DFT results

| crystal | space group | system | functional | remark | result |
|---|---|---|---|---|---|
| HfO2 | Pca2_1, No. 29 | Si_Hf-Al_Hf complex | HSE06 | the host may rearrange around Al_Hf–Si_Hf(+1); the host may rearrange around Al_Hf–Si_Hf(+2) | (+1/+2) level relative to the valence band maximum 0.63 eV; (+1/+2) level's depth below the conduction band minimum 5.46 eV |
| α-spodumene (AlLiSi2O6) | - | V_Si, in the growth that favours it most | r2SCAN with HSE06 band edges | further charges may be stable | formation energy E_f of the defect with charge -2 for a Fermi level at the top of the valence band 12.37 eV; formation energy E_f of the defect with charge -3 for a Fermi level at the top of the valence band 14.88 eV; formation energy E_f of the defect with charge -4 for a Fermi level at the top of the valence band 18.87 eV |
| BaP2 | P2_1/c, No. 14 | - | r2SCAN+rVV10 | - | E_f -1.02 eV atom⁻¹ |
| Zn4Cu2Sr9O14 | C2/m, No. 12 | V_O, site 4i at 0.08 0 0.59, in the growth that favours it most | r2SCAN with HSE06 band edges | - | formation energy E_f of the defect with charge +2 for a Fermi level at the top of the valence band -1.30 eV; formation energy E_f of the defect with charge +1 for a Fermi level at the top of the valence band 0.49 eV; formation energy E_f of the defect with charge 0 for a Fermi level at the top of the valence band 2.56 eV; formation energy E_f of the defect with charge -1 for a Fermi level at the top of the valence band 5.94 eV; formation energy E_f of the defect with charge -2 for a Fermi level at the top of the valence band 9.72 eV |
| GeSeS | P2_1/c, No. 14 | F_Se | HSE06 | - | (0/+1) level relative to the valence band maximum 1.30 eV; (0/+1) level's depth below the conduction band minimum 1.31 eV; (-1/0) level relative to the valence band maximum 1.43 eV; (-1/0) level's depth below the conduction band minimum 1.18 eV |
| Al2O3 | - | migration of the S interstitial, corundum, 2+ charge state | RPA+ on HSE06's orbitals | this method missed its lab check | migration energy Em for 3D transport 2.32 eV |
| CaSi2B2O8(001) surface | P-1, No. 2 | top layer O, then O and O, from the bulk band edges | HSE06 | - | ionization potential 8.62 eV |
| Ag2CdSiS4 | Pmn21 | (110) surface, ending in Cd over S | r2SCAN | - | outward shift δz of outer Cd atoms with respect to mid-slab -0.71 Å |